DFT results

| Compound | System | Theory | Remark | Result |
|---|---|---|---|---|
| HfO2:(La,H) in the polar Pca2₁ phase, 6.25% cation-site La and 3.12% anion-site H | stress-free, Hf30La2O62H2 SQS supercell, one configuration | r2SCAN+rVV10 | not checked against measurements | lattice constant a 5.257 Å; lattice constant b 5.049 Å; lattice constant c 5.081 Å |
| TiO2 (anatase, 16 f.u.) with Lu on 1 of the Ti sites and F on 1 of the O sites | lowest-energy config. found, stress = 0, SG Pm, ideal anatase axes a ≤ b | r2SCAN+rVV10 | not checked against measurements | lattice constant a 3.783 Å; lattice constant b 3.797 Å; lattice constant c 9.693 Å; volume per formula unit 34.80 Å³ |
| rutile TiO2 codoped with 1 Zn_Ti and 1 W_Ti per 16 f.u. | most stable configuration found, relaxed to zero stress, Fmm2, undistorted rutile cell axes a ≤ b | DFT (PBEsol) | not checked against measurements; its symmetry isn't settled | lattice constant a 4.607 Å; lattice constant b 4.607 Å; lattice constant c 2.948 Å; volume per formula unit 31.29 Å³; largest deviation of a cell angle from 90° 0.3 degrees |
| GaN in the flat-layer P6_3/mmc-type hexagonal structure (planarity imposed), with Li on 4.17% and Nb on 4.17% of cation sites | stress-free, Ga44Li2Nb2N48 SQS supercell, one configuration | DFT (PBEsol) | not checked against measurements | lattice constant a 3.317 Å; lattice constant c 4.717 Å |
| sphalerite-type GaN with Ca and Ge occupying 12.5% and 12.5% of the cation sublattice, respectively | stress-free, Ga36Ca6Ge6N48 SQS supercell, one configuration | DFT (r2SCAN) | not checked against measurements | lattice constant a 4.581 Å |